First-principles data

Li$_{2}$TaNbO$_{6}$ (space group R-3, #148)
functional: SevenNet-0 (machine-learned potential)
remark: doubtful: the cell and its end members may not have kept one structure
energy of mixing from LiNbO3 and LiTaO3 in the R-3c structure: -3.547 meV/atom